the Nb-Mo-Ir compound NbMo₅Ir₂ [P4̄m2, #115] was studied in HSE, where its density of electronic states g(E) within roughly 0.2 eV on either side of the Fermi level equals 0.806 states/eV per atom.

the Ba-Pt-Al compound BaPt₄Al [F4̄3m, #216] was studied in GGA-PBEsol, where its density of electronic states g(E) within roughly 0.2 eV on either side of the Fermi level equals 0.320 states/eV per atom.

V₂TaC₂ (vanadium tantalum carbide) [C2/c, #15] was studied in r2SCAN+SOC, where its density of electronic states g(E) within roughly 0.2 eV on either side of the Fermi level equals 0.508 states/eV per atom.

rock-salt HfN (uniaxial [111] strain of +2.4%, laterally clamped) was studied in r²SCAN, where its density of electronic states g(E) within roughly 0.2 eV on either side of the Fermi level equals 0.303 states/eV per atom, its ⟨vF⟩ equals 10.78 10⁵ m/s, its strain energy equals 9.216 meV/atom and its axial stress under uniaxial loading (tensile positive) equals 10.29 GPa.

Within rVV10, Ir4Ni [Immm] is found to have a density of electronic states g(E) within roughly 0.2 eV on either side of the Fermi level of 1.154 states/eV per atom.

Within WC, the Pt-Au-In-Sn compound Pt₃AuInSn [P3m1, #156] is found to have a density of electronic states g(E) within roughly 0.2 eV on either side of the Fermi level of 0.416 states/eV per atom.

Within PBEsol+SOC, the Nb-Ru-Ir-Co compound NbRuIrCo [Pmmm, #47] is found to have a density of electronic states g(E) within roughly 0.2 eV on either side of the Fermi level of 0.872 states/eV per atom and a ⟨vF⟩ of 3.909 10⁵ m/s.

Mo was studied in HLE17, where its density of electronic states g(E) within roughly 0.2 eV on either side of the Fermi level equals 0.740 states/eV per atom and its ⟨vF⟩ equals 7.628 10⁵ m/s.

Within GGA-PBEsol, ZrTaMoSi₆ (zirconium tantalum molybdenum silicide) [P2, #3] is found to have a density of electronic states g(E) within roughly 0.2 eV on either side of the Fermi level of 0.288 states/eV per atom, a Voigt–Reuss–Hill shear modulus of 140.9 GPa, a Young's modulus (Voigt–Reuss–Hill average) of 335.9 GPa, a polycrystalline Poisson's ratio ν (Hill average) of 0.192, a vL (polycrystal) of 7.363 km/s and a vt (polycrystal) of 4.544 km/s.

the Y-Ni-Ga compound YNi₄Ga [Cmmm, #65] (with the lattice vectors of YNi₄Si) was studied in DFT-LDA, where its density of electronic states g(E) within roughly 0.2 eV on either side of the Fermi level equals 0.480 states/eV per atom.

Within r²SCAN, the Mg-Y-Zn compound Mg₂YZn₃ [P4/mmm, #123] (remark: doubtful) is found to have a density of electronic states g(E) within roughly 0.2 eV on either side of the Fermi level of 0.431 states/eV per atom.

Mg₂Pt₃As (magnesium platinum arsenide) [R3̄m, #166] was studied in PBEsol+SOC, where its density of electronic states g(E) within roughly 0.2 eV on either side of the Fermi level equals 0.351 states/eV per atom.

Within r2SCAN+rVV10, CaRh₂GeP [I4mm, #107] (with the lattice vectors of BaRh₂GeP) is found to have a density of electronic states g(E) within roughly 0.2 eV on either side of the Fermi level of 0.329 states/eV per atom.

Within DFT-LDA, TiNbSi2 [Pmc21] is found to have a density of electronic states g(E) within roughly 0.2 eV on either side of the Fermi level of 0.570 states/eV per atom.

Within BEEF-vdW, Pd₃Ir₃GeSi₂ [P6̄, #174] is found to have a density of electronic states g(E) within roughly 0.2 eV on either side of the Fermi level of 0.666 states/eV per atom.

HfPdAgZn [F-43m] was studied in HSE, where its density of electronic states g(E) within roughly 0.2 eV on either side of the Fermi level equals 0.522 states/eV per atom, its ⟨vF⟩ equals 5.884 10⁵ m/s, its Voigt–Reuss–Hill shear modulus equals 25.54 GPa, its Young's modulus (Voigt–Reuss–Hill average) equals 72.09 GPa, its C11 equals 150.6 GPa and its C12 equals 127.9 GPa.